Compound  Symmetry  Case  Theory  Remark  Result
WRu5  P-62m  -  r²SCAN+rVV10  -  density of electronic states g(E) within roughly 0.2 eV on either side of the Fermi level 0.724 states/eV per atom
GaAl6PAs6  R3m  neutral P_i center, 42-site supercell, all Δμ = 0 relative to the elemental phases  r²SCAN+rVV10  doubtful: it includes the strain energy of another functional's geometry  E_form 2.83 eV
AsSeCl  P2_1/m  free-standing 2D crystal, 1L nanosheet  HSE06+D3  -  calculated smallest direct gap 1.945 eV
MnAl3  P42/mnm  (100) surface, 15.5 Å film  PBEsol  -  density of electronic states g(E) within roughly 0.2 eV on either side of the Fermi level 0.462 states/eV per atom; spin polarisation near the Fermi level 27.89 %; highest spin magnetic moment among all atomic sites 2.476 μ_B
La4Pt3Ag  Pmm2  Zn substituting for Ag, 1 in 4  r²SCAN+D3(BJ)-ATM  -  density of electronic states g(E) within roughly 0.4 eV on either side of the Fermi level 0.773 states/eV per atom
Zr3Co2Cu3  P-62m  (10-10) surface, 11.3 Å film  LDA  doubtful: it includes the strain energy of another functional's geometry  E_surf 2.44 J/m²
CoPt  -  (001) film, about 7 Å thick, with Rh for the outermost Pt  HSE06  -  work function φ 4.50 eV
tetragonal AgGaS2  -  Te_Ag center, 10% Te doping  PBEsol  -  M_tot per cell 1 μ_B; highest spin magnetic moment among all atomic sites 0.324 μ_B
Ag4ZnIn2(100) surface  C2/m  11.6 Å slab  BEEF-vdW  -  work function φ 4.12 eV
bcc Cr  -  substitutional vanadium, 1/32 substitution  r2SCAN  -  substitution energy -0.36 eV
Sc3Mn2IrSn3  Amm2  -  PBEsol  -  V/N 18.9 A^3/atom
MoPt4  I4/m  (100) surface, 6.2 Å film  HISS  -  calculated band gap 0.00 eV